crystal, space group, theory, result
MgMnCu4Ga2, P4/mmm, r²SCAN, magnesium electric field gradient (V_zz) -0.21 ×10²¹ V/m²; asymmetry parameter of the electric field gradient at Mg 0.00; Mg quadrupolar coupling magnitude 0.995 MHz; highest pure quadrupole resonance frequency of magnesium 0.299 MHz; manganese electric field gradient (V_zz) 0.37 ×10²¹ V/m²; asymmetry parameter of the electric field gradient at Mn 0.00
AlPoBr, P21/c, r2SCAN+rVV10, bromine electric field gradient (V_zz) 27.6 ×10²¹ V/m²; asymmetry parameter of the electric field gradient at Br 0.02; Br quadrupolar coupling magnitude 206 MHz; highest pure quadrupole resonance frequency of bromine 103 MHz
Li2CuCoF6, P21/c, r2SCAN+U, lithium electric field gradient (V_zz) -0.11 ×10²¹ V/m²; asymmetry parameter of the electric field gradient at Li 0.73; Li quadrupolar coupling magnitude 0.106 MHz; highest pure quadrupole resonance frequency of lithium 0.058 MHz; copper electric field gradient (V_zz) -19.9 ×10²¹ V/m²; asymmetry parameter of the electric field gradient at Cu 0.17
GaMgSrGe2, No. 119, r²SCAN, germanium electric field gradient (V_zz) -14.3 ×10²¹ V/m²; asymmetry parameter of the electric field gradient at Ge 0.41; Ge quadrupolar coupling magnitude 67.7 MHz; highest pure quadrupole resonance frequency of germanium 11.1 MHz
La4Ge2Bi, No. 122, r²SCAN, lanthanum electric field gradient (V_zz) -5.98 ×10²¹ V/m²; asymmetry parameter of the electric field gradient at La 1; La quadrupolar coupling magnitude 29.8 MHz; highest pure quadrupole resonance frequency of lanthanum 5.69 MHz; germanium electric field gradient (V_zz) 5.21 ×10²¹ V/m²; asymmetry parameter of the electric field gradient at Ge 0.89
Bi3Rh4MgLa2, No. 115, r²SCAN, lanthanum electric field gradient (V_zz) 4.45 ×10²¹ V/m²; asymmetry parameter of the electric field gradient at La 0.05; La quadrupolar coupling magnitude 22.2 MHz; highest pure quadrupole resonance frequency of lanthanum 4.75 MHz; magnesium electric field gradient (V_zz) -0.17 ×10²¹ V/m²; asymmetry parameter of the electric field gradient at Mg 0.00
WSr2BaN4, No. 61, r²SCAN, barium electric field gradient (V_zz) 7.89 ×10²¹ V/m²; asymmetry parameter of the electric field gradient at Ba 0.78; Ba quadrupolar coupling magnitude 45.0 MHz; highest pure quadrupole resonance frequency of barium 24.7 MHz; tungsten electric field gradient (V_zz) -4.82 ×10²¹ V/m²; asymmetry parameter of the electric field gradient at W 0.63
Re2Cs3NCl10, No. 139, r2SCAN+rVV10, rhenium electric field gradient (V_zz) -20.4 ×10²¹ V/m²; asymmetry parameter of the electric field gradient at Re 0.00; Re quadrupolar coupling magnitude 955 MHz; highest pure quadrupole resonance frequency of rhenium 286 MHz; nitrogen electric field gradient (V_zz) -5.30 ×10²¹ V/m²; asymmetry parameter of the electric field gradient at N 0.00
ZrSc3Rb3Se8, No. 166, r2SCAN+rVV10, rubidium electric field gradient (V_zz) -6.71 ×10²¹ V/m²; asymmetry parameter of the electric field gradient at Rb 0.56; Rb quadrupolar coupling magnitude 21.6 MHz; highest pure quadrupole resonance frequency of rubidium 11.4 MHz; scandium electric field gradient (V_zz) -0.34 ×10²¹ V/m²; asymmetry parameter of the electric field gradient at Sc 0.92
V2RhBaO8, No. 147, r²SCAN, barium electric field gradient (V_zz) -4.64 ×10²¹ V/m²; asymmetry parameter of the electric field gradient at Ba 0.00; Ba quadrupolar coupling magnitude 26.5 MHz; highest pure quadrupole resonance frequency of barium 13.2 MHz; rhodium electric field gradient (V_zz) 19.6 ×10²¹ V/m²; asymmetry parameter of the electric field gradient at Rh 0.00
Rh2SrSiAs, No. 107, r²SCAN, silicon electric field gradient (V_zz) 3.90 ×10²¹ V/m²; asymmetry parameter of the electric field gradient at Si 0.00; arsenic electric field gradient (V_zz) 5.87 ×10²¹ V/m²; asymmetry parameter of the electric field gradient at As 0.00; As quadrupolar coupling magnitude 44.1 MHz; highest pure quadrupole resonance frequency of arsenic 22.1 MHz
NiZr, No. 62, r²SCAN, zirconium electric field gradient (V_zz) 5.88 ×10²¹ V/m²; asymmetry parameter of the electric field gradient at Zr 0.82; Zr quadrupolar coupling magnitude 25.0 MHz; highest pure quadrupole resonance frequency of zirconium 6.82 MHz; nickel electric field gradient (V_zz) -4.12 ×10²¹ V/m²; asymmetry parameter of the electric field gradient at Ni 0.81
Fe2ThSi2, No. 139, r²SCAN, thorium electric field gradient (V_zz) -17.2 ×10²¹ V/m²; asymmetry parameter of the electric field gradient at Th 0.14; Th quadrupolar coupling magnitude 1292 MHz; highest pure quadrupole resonance frequency of thorium 386 MHz; iron electric field gradient (V_zz) -1.56 ×10²¹ V/m²; asymmetry parameter of the electric field gradient at Fe 0.51
CsRb2HfBr8, P2/m, r2SCAN+rVV10, cesium electric field gradient (V_zz) 2.80 ×10²¹ V/m²; asymmetry parameter of the electric field gradient at Cs 0.14; Cs quadrupolar coupling magnitude 0.232 MHz; highest pure quadrupole resonance frequency of cesium 0.050 MHz; rubidium electric field gradient (V_zz) -2.70 ×10²¹ V/m²; asymmetry parameter of the electric field gradient at Rb 0.19
PuYCsI6, No. 149, r2SCAN+U, iodine electric field gradient (V_zz) -13.5 ×10²¹ V/m²; asymmetry parameter of the electric field gradient at I 0.82; I quadrupolar coupling magnitude 224 MHz; highest pure quadrupole resonance frequency of iodine 61.1 MHz
TaZrBiO6, No. 163, r²SCAN, oxygen electric field gradient (V_zz) 3.53 ×10²¹ V/m²; asymmetry parameter of the electric field gradient at O 0.17; O quadrupolar coupling magnitude 2.18 MHz; highest pure quadrupole resonance frequency of oxygen 0.651 MHz